First-principles data

[r²SCAN+rVV10] InPo (space group Pm-3m, no. 221): volume = 30.4 Å³/atom
[r2SCAN] ScAuSi (space group F-43m, no. 216): calculated least direct gap = 1.67 eV